Simulation summary

* TiTa2 (P42/mnm): r2SCAN volume 17.7 Å³/atom